Simulation summary

At the HSE06 hybrid DFT level, the (101) surface of TiNb2Ru3 [P4/mmm] (11.6 Å film) shows a mean density of states in a window of roughly ±0.2 eV centred on E$_{F}$ of 0.427 states/eV per atom.
According to N12, the Mg$_{4}$Cu$_{2}$Zn (0001) surface [R-3m] (7.0 Å film) (remark: doubtful) has a mean density of states in a window of roughly ±0.2 eV centred on E$_{F}$ of 0.370 states/eV per atom.
According to DFT (PBEsol), the CoPt$_{2}$Ni$_{4}$ (110) surface [C2/m] (10.0 Å film) has a mean density of states in a window of roughly ±0.2 eV centred on E$_{F}$ of 1.480 states/eV per atom, a spin polarization near the Fermi level of -71.17 % and a largest local spin magnetic moment μ$_{spin}$ of 1.987 Bohr magnetons.
At the HSE06 hybrid DFT level, a (001)-oriented slab of Au$_{3}$Ag$_{4}$ (about 12 Å thick, with Pd for the outermost Ag) shows a mean density of states in a window of roughly ±0.2 eV centred on E$_{F}$ of 0.261 states/eV per atom.
At the HSE06 hybrid DFT level, the TaPt$_{5}$ (010) surface [C2/m] (7.8 Å film) shows a mean density of states in a window of roughly ±0.2 eV centred on E$_{F}$ of 0.455 states/eV per atom.
At the DFT (PBEsol) level, the B2 ScPt (110) surface (11.5 Å film) shows a mean density of states in a window of roughly ±0.2 eV centred on E$_{F}$ of 0.587 states/eV per atom.
At the r²SCAN+rVV10 level, Ti3Cu4Ge2 [P-62m] shows a mean density of states in a window of roughly ±0.2 eV centred on E$_{F}$ of 0.449 states/eV per atom.
At the DFT (PBEsol) level, V4GaGeC2 [P-6m2] shows a mean density of states in a window of roughly ±0.2 eV centred on E$_{F}$ of 0.540 states/eV per atom, a modulus of rigidity (Hill average) of 126.5 GPa, a polycrystalline Young's modulus (Hill) of 312.4 GPa, an elastic stiffness constant C$_{11}$ of 339.0 GPa, an elastic stiffness constant C$_{12}$ of 99.45 GPa and an elastic stiffness constant C$_{13}$ of 141.7 GPa.